Simulation summary

compound	space group	case	theory	remark	result
orthorhombic SrCuO<sub>2</sub>	-	Rb<sub>Sr</sub>, 25% Rb	PBEsol+DMFT	-	largest persistent d-electron local moment in the paramagnet 0.367 μB; largest instantaneous d-shell magnetic moment 0.878 μB
InAl2P3	R3	Ge substituting for Al (site 1 of 2), 1 in 16	DFT (LDA)	doubtful	net spin magnetization integrated over the cell 0.244 μB; highest spin moment of any atom 0.051 μB
Zn3V2O8	Cmce	Hg substituting for Zn (site 2 of 2), 1 in 6	rev-vdW-DF2	doubtful: it includes the strain energy of another functional's geometry	substitution energy 3.09 eV
Sr2Au4InSn3	C222	Ga substituting for Au (site 2 of 3), 1 in 12	DFT-r2SCAN	-	N(E) within ~0.4 eV of E<sub>F</sub> 0.355 states/eV per atom